rhombohedral RbHoO₂ (0001)/cubic K₂PtCl₆ (111) heterostructure | r2SCAN+rVV10 with HSE06 band edges (remark: 4f levels left out) | valence band discontinuity ΔE_v (positive if higher in RbHoO₂) 1.74 eV | conduction band discontinuity ΔE_c (positive if higher in RbHoO₂) 3.88 eV
cubic BaS (100) covered by MoSi2-type TaNi₂ (112) | r2SCAN+rVV10 | shortest film–substrate distance 2.44 Å | potential step due to the interface dipole 1.25 eV
Fd-3m Ag2MoO4(110) on F-43m CdTe(110) | r2SCAN+rVV10 | work of separation W_sep 0.60 J m-2 | shortest film–substrate distance 2.20 Å | potential step due to the interface dipole 0.51 eV
Be (0001) on B-terminated aluminium diboride-structured HfB₂ (0001) | r2SCAN+rVV10 | work of separation W_sep 3.74 J m-2 | work of adhesion (capped at twice the metal surface energy) 3.74 J m-2 | Young–Dupré contact angle 29 degrees | interface distance d_int 1.69 Å
tetragonal Tb₂O₂Te (103) covered by tetragonal InGaP₂ (100) [zincblende (110)] | r2SCAN+rVV10 | work of separation W_sep 0.74 J m-2 | shortest film–substrate distance 2.27 Å | potential step due to the interface dipole 1.04 eV
FeB4 on 3C-SiC(110) | r2SCAN with HSE06 band edges (remark: this method failed its lab check) | electron Schottky barrier 0.51 eV | hole Schottky barrier 1.71 eV
cubic BaNbO₃ (111) covered by hexagonal Pd₂Ge (112̄1) | r2SCAN+rVV10 | work of separation W_sep 2.88 J m-2 | shortest film–substrate distance 2.67 Å | contact potential V_c 0.81 eV
cubic ScN (100) covered by tetragonal RuIn₃ (001) | r2SCAN+rVV10 | work of separation W_sep 0.98 J m-2 | shortest film–substrate distance 2.25 Å | potential step due to the interface dipole 0.78 eV
fcc Pd (111)/trigonal SrGeTeO₆ (0001) stack | r2SCAN+rVV10 with HSE06 band edges (remark: this method failed a lab check: a barrier's change between two metals on one substrate) | electron Schottky barrier 3.71 eV | hole Schottky barrier 1.54 eV
junction between In₀.₂₅Ga₀.₇₅As₀.₄₃₇₅P₀.₅₆₂₅ and AlP₀.₀₆₂₅As₀.₉₃₇₅, pseudomorphic on GaAs(001) | HSE06 + SOC | conduction band discontinuity ΔE_c (positive if higher in AlP0.0625As0.9375) 0.016 eV | valence band discontinuity ΔE_v (positive if higher in In₀.₂₅Ga₀.₇₅As₀.₄₃₇₅P₀.₅₆₂₅) 0.372 eV | calculated energy gap of In₀.₂₅Ga₀.₇₅As₀.₄₃₇₅P₀.₅₆₂₅ 1.598 eV | calculated energy gap of AlP0.0625As0.9375 1.987 eV
monoclinic V₂O₅ (001)/trigonal Ge₂As₂Te₅ (0001) heterostructure | r2SCAN+rVV10 with HSE06 band edges | valence band discontinuity ΔE_v (positive if higher in V₂O₅) -2.40 eV | conduction band discontinuity ΔE_c (positive if higher in V₂O₅) -0.02 eV
substitutional In on the Si site at the MoSi₂(110)/Si(111) interface, 1.95×10¹⁴ per cm² | r²SCAN (remark: the contact is strongly strained; an idealized interface; this method failed its lab check) | dopant energy on the Si sublattice deep inside MoSi₂, relative to the primary interface site 2.50 eV